zinc-blende GaP in F-43m, no. 216, Mg_Ga–V_P complex, charge -1, spin 1/2, about Cs symmetry, nucleus: P with 4 Ga at 2.36 to 2.41 Å, 2.41 Å from the atom with the most spin
functional: r2SCAN on HSE06 geometries
remark: the isotropic part lacks core polarization
isotropic ³¹P hyperfine coupling constant: 63.8 MHz
anisotropic part of the ³¹P hyperfine tensor, (A∥ − a_iso)/2: 7.31 MHz